DFT results

A Zn atom (bonded to 4 O; 3.42 Å from the defect) at an O vacancy (charge +2; the missing O was bonded to 2 Ga and 1 Zn; nearest metals Ga at 2.3 Å, Ga at 2.8 Å, Zn at 3.4 Å and In at 4.0 Å) in InGaZnO4 (amorphous, low density, 5.24 g/cm³) was studied in r2SCAN meta-GGA (remark: such values missed their lab check; a learned potential made the glass), where its zinc-67 quadrupolar coupling C_Q equals 24.3 MHz and its EFG tensor asymmetry equals 0.41.